{"formula": "alpha-cristobalite SiO2(101) with 4.9 surface hydroxyls per nm² present as single silanols", "case": "reaction O-H* + Ru(EtCp)2 → O-Ru(EtCp)* + EtCpH (Ru(EtCp)2 = bis(ethylcyclopentadienyl)ruthenium) at a full inhibitor layer of (dimethylamino)trimethylsilane (bound by SiMe3(NMe2) + H* → SiC3H9* + C2H7N; 2.5 per nm²), 1.63 nm² supercell", "xc": "optB88-vdW//r²SCAN+rVV10", "remark": "not checked against measurements", "ΔE, separated reactants → adsorbed products [eV]": 2.17, "E(separated products) − E(separated reactants) [eV]": 2.18}
{"formula": "CH2NH* → CH2* + NH* on Ru(10-11)", "xc": "optB88-vdW//rev-vdW-DF2", "remark": "not checked against measurements", "ΔE of reaction with adsorbates at infinite separation [eV]": -0.68}